1. BaIn2Po4 in I-4: r²SCAN+rVV10 theoretical band gap 0.60 eV
2. Mg3Ga4Se4S5 in P-3m1: r²SCAN+rVV10 theoretical band gap 1.88 eV
3. AlVO4 in Cmcm: HSE06 theoretical band gap 4.75 eV
4. Sr3SnSe4 in R3m: r²SCAN+rVV10 theoretical band gap 1.00 eV